| Compound | Space group | System | Functional | Remark | Result | experimental value |
|---|---|---|---|---|---|---|
| ordered Hg0.75Zn0.25Se | P-43m | - | HSEsol | - | net magnetization 0.00 μB/atom | - |
| D03 Fe3Ni | - | - | r2SCAN | - | net magnetization 2.35 μB/atom | - |
| Zr2TiC2 | C2/m | - | r2SCAN | - | r2SCAN square-wire resistivity ρ (w = 8 nm, T = 300 K, any SOC correction included) 31.6 μΩ cm; r2SCAN Drude scattering time τ of electrons at 300 K, including any SOC correction 16.4 fs; phonon-limited electrical resistivity at 77 K from the Ziman formula 2.20 μΩ cm; ħω_p (r2SCAN, incl. any SOC correction) 3.17 eV; temperature coefficient of the phonon-limited resistivity at 300 K (r2SCAN, with any spin-orbit correction) 0.462 % per K; resistivity along the most resistive direction divided by that along the least resistive (r²SCAN, any spin-orbit correction included) 2.60 | - |
| SiS2 | P2_1/c | - | vdW-DF-cx | - | crystal density 2.26 g/cm3; decomposition energy ΔEd (compound minus competing phases) -416 meV atom⁻¹ | SiS2 (orthorhombic, Ibam): density = 2.04 g/cm³ |
| Ba2PtIn3 | Cm | - | PBEsol | - | crystal density 7.82 g/cm3; decomposition energy ΔEd (compound minus competing phases) 45 meV atom⁻¹; total DOS at the Fermi energy 0.38 per eV per atom | - |
| eitelite Na2Mg(CO3)2 | - | - | rev-vdW-DF2 | - | crystal density 2.73 g/cm3; decomposition energy ΔEd (compound minus competing phases) -8 meV atom⁻¹ | density = 2.729 g/cm³ (288 K) |
| Co21Al2B6 | Fm-3m | - | r2SCAN | - | ΔHf -0.16 eV atom⁻¹ | - |
| TlAg2GaSe4 | I-4 | - | r2SCAN+rVV10 | - | shear modulus μ 12 GPa; elastic modulus 34 GPa | - |
| Mn3TeO6 | R-3 | temperature: 300, grain: 20 | Boltzmann equation in PET-OMat, on a structure that the potential relaxed and DFT didn't | without scattering by spins | direction-averaged lattice thermal conductivity at 300 K from the phonon BTE with a machine-learning interatomic potential 3.82 W/m-K; lattice thermal conductivity along the most conductive direction at 300 K from the Boltzmann transport equation with a machine-learned potential 3.87 W/m-K; smallest eigenvalue of κ_lat (ML potential, phonon BTE, T = 300 K) 3.73 W/m-K; MLIP-based Boltzmann-transport lattice thermal conductivity anisotropy (highest/lowest direction) at 300 K 1.04; mean lattice contribution to the thermal conductivity at 300 K with all elements monoisotopic (Boltzmann equation, machine-learnt potential) 3.83 W/m-K; a-axis lattice thermal conductivity at 300 K (BTE, machine-learned potential) 3.87 W/m-K | - |
| ZrSnO4 | Cmmm | - | r2SCANh | - | net magnetization 0.00 μB/atom | - |
| TiGeO4 | I4_1md | - | HSE06 | - | calculated min. direct gap 3.20 eV; calculated band gap in the presence of spin-orbit coupling 3.20 eV; crystal density 5.21 g/cm3; decomposition energy ΔEd (compound minus competing phases) 58 meV atom⁻¹ | - |
| NaSn2As2 | R-3m | - | r2SCAN+rVV10 | - | current spin polarization P (majority minus minority) 0.00 %; √⟨v_F²⟩ 4.84 10⁵ m/s; minimum directional plasma frequency 1.97 eV; resistivity scaling figure of merit ρ0 × λ 33.9 10⁻¹⁶ Ω m²; ρλ along the best axis 28.4 10⁻¹⁶ Ω m²; resistivity–mean free path product along the least favorable axis 55.2 10⁻¹⁶ Ω m² | - |